Computed values

Formula	Case	Functional	Remark	Coverage-induced change in adsorption energy from the clean surface (positive if weaker) [eV]
CHOH adsorbed on Ru(0001) precovered with 1.3 cod per nm²	1.59 nm² cell, cod: 1,5-cyclooctadiene	RPBE//rev-vdW-DF2	the same calculation in rev-vdW-DF2 missed its lab check on clean surfaces; an adsorbed state may be short-lived; the clean surface's cell may differ in width	0.18